We ran r2SCAN on Pt₃Al (Pm-3m) (under biaxial strain of +2% in the (111) plane, other dimensions fixed) and found that its mean distance to the closest neighbouring atom is 2.770 Å, its minimum first-shell coordination distance d_min of Pt is 2.770 Å and its maximum distance from Pt to its first-shell neighbors is 2.806 Å.
When BaSrZnBi2 (Cmc21) (on the lattice of BaCaZnBi2) is calculated with r2SCAN, the mean distance to the closest neighbouring atom is 3.054 Å and the mean distance d_avg of the 7 nearest atoms from the Sr site is 3.296 Å.
When PbZnS₂ (P4/mmm) (at the lattice parameters of PbZnSe₂) is calculated with r2SCAN, the mean distance to the closest neighbouring atom is 2.893 Å and the mean distance d_avg of the 6 nearest atoms from the S site is 2.906 Å.
We ran r2SCAN on ordered H₃In₀.₅Ga₀.₅NF₃ (Cm) (under biaxial strain of +2% in the (001) plane, other dimensions fixed) and found that its mean distance to the closest neighbouring atom is 1.475 Å, its minimum first-shell coordination distance d_min of H is 1.021 Å and its maximum distance from H to its first-shell neighbors is 1.028 Å.
When V₄Pt₃Co (P4/mmm) (at the lattice parameters of V₄Ru₃Co) is calculated with PBEsol, the mean distance to the closest neighbouring atom is 2.484 Å and the average distance from the Pt site to its first coordination shell is 2.717 Å.
When LaLuAsBi (R3m) (under biaxial strain of +3% in the (0001) plane, other dimensions fixed) is calculated with r2SCAN, the mean distance to the closest neighbouring atom is 3.080 Å, the minimum first-shell coordination distance d_min of Bi is 3.149 Å and the maximum distance from Bi to its first-shell neighbors is 3.330 Å.
We ran PBEsol on Co₃B₂ (Imma) (at the lattice parameters of Ir₃B₂) and found that its mean distance to the closest neighbouring atom is 2.032 Å and its average distance from the Co site to its first coordination shell is 2.094 Å.
When SrAu₃Ga₂ (P6/mmm) is calculated with r2SCAN (remark: doubtful), the mean distance to the closest neighbouring atom is 2.781 Å.
When Au₇Ni₃ (C2/m) is calculated with r2SCAN (remark: doubtful), the mean distance to the closest neighbouring atom is 2.692 Å, the length of lattice vector b is 4.048 Å, the unit-cell edge length c is 5.564 Å and the angle β between the conventional lattice vectors a and c is 104.5 degrees.
When Pt₅Ni₄Co (P4/mmm) (shear strain of +5.4% between the [110] and [001] directions) is calculated with PBEsol, the mean distance to the closest neighbouring atom is 2.536 Å, the minimum first-shell coordination distance d_min of Pt is 2.531 Å and the maximum distance from Pt to its first-shell neighbors is 2.704 Å.
When In3GaTe3Se (Cm) (+1.5% uniaxial strain along [010], other dimensions held) is calculated with r2SCAN, the mean distance to the closest neighbouring atom is 2.954 Å, the minimum first-shell coordination distance d_min of Se is 2.905 Å and the maximum distance from Se to its first-shell neighbors is 3.035 Å.
We ran PBEsol on Au₆Ge₅ (C2/m) (at the lattice parameters of Au₆Sn₅) and found that its mean distance to the closest neighbouring atom is 2.696 Å and its average distance from the Ge site to its first coordination shell is 2.954 Å.